## monoclinic Dy2O3, As in an interstitial position
DFT (r2SCAN) results
remark: with the framework broken
E_bind (single As interstitial): -5.23 eV

## SrBi2O6 in P-31m, No. 162
G0W0 with the Bethe-Salpeter equation (from r²SCAN) results
remark: estimated for the indirect exciton, with the direct one at 2.94 eV
computed Eg^opt (G0W0+BSE): 2.71 eV
experiment: optical gap = 1.93 eV (diffuse reflectance)

## GaSb2Te(111) surface in P4/mmm, No. 123
r²SCAN+rVV10 results
γ_surf: 0.45 J/m²

## Gd2Co7-type Th2Fe7
DFT (r2SCAN) results
volumetric mass density: 9.86 g/cm³
energy relative to competing phases: 35 meV/atom
cohesive energy of the solid: 4.91 eV/atom
N(EF): 0.76 per eV per atom

## HfTaC2 in R-3m, No. 166
DFT (r2SCAN) results
volume: 11.7 Å3/atom

## Y5Zr3N8 in R-3m, No. 166, Se in an interstitial position
DFT (r2SCAN) results
difference in total cell magnetic moment (with minus without one interstitial Se atom): 0.00 μ_B

## K2AgTaTe4 in Fddd, No. 70
r²SCAN+rVV10 results
volumetric mass density: 5.09 g/cm³
energy relative to competing phases: -4 meV/atom
cohesive energy of the solid: 3.63 eV/atom

## Nb6PtCu(100) surface in Pm-3, No. 200, slab: large
DFT (r2SCAN) results
r2SCAN-calculated hydrogen adsorption energy ΔE_H: -0.95 eV

## AuIn24As7Se24 in P1
r²SCAN+rVV10 results
shear modulus G: 14 GPa
Young's modulus (Y): 37 GPa

## Mg4Mo2O9 in C2/c, No. 15
r²SCAN+rVV10 results
volumetric mass density: 4.56 g/cm³
energy relative to competing phases: 77 meV/atom
cohesive energy of the solid: 5.59 eV/atom

## CuPtPSe2 in Cmc2_1, No. 36
r²SCAN+rVV10 results
volumetric mass density: 8.11 g/cm³
energy relative to competing phases: 15 meV/atom
cohesive energy of the solid: 4.26 eV/atom

## antifluorite Na2S in Fm-3m
r²SCAN+rVV10 results
shear modulus G: 20 GPa
Young's modulus (Y): 49 GPa

## Cs16Ag8Sc7SbBr48 in Fm-3m, No. 225
HSEsol results
volumetric mass density: 4.63 g/cm³
energy relative to competing phases: 4 meV/atom

## Nd4C2O in R-3m, No. 166
r²SCAN+D4 results
volume: 21.4 Å3/atom

## Sc2CuSi3 in Fmmm, (111) surface
RPBE results
remark: on (111), next to Cu, Sc and Si
activation barrier Ea for N2(ads) dissociation calculated with the RPBE functional: 1.53 eV
DFT-RPBE N2 dissociation barrier starting from the gas-phase molecule: 1.33 eV
final-state energy EFS for N2 dissociation (adjacent fragments, RPBE): -0.39 eV
N2 dissociation TS energy (RPBE): 1.333 eV

## Y3CBi in Pm-3m
DFT (r2SCAN) results
bulk elastic modulus: 79 GPa